Computed values

compound  case  theory  remark  shortest Al–O bond length [Å]  Al-O bond length (max) [Å]  Al(surface)-N(adsorbate) bond distance [Å]
clean (0001)-oriented α-Al$_2$O$_3$ surface  surface Al atom (bonded to 3 O, and to N of the adsorbate; 0.4 Å above the adsorbate-free surface's top heavy atom) beside intact adsorbed SiH2(NEt2)2, adsorbed at a surface density of 0.73 × 10¹⁴ per cm²  r2SCAN+rVV10  partly dissociated, with a bond stretched by over 18%  1.70  1.85  1.88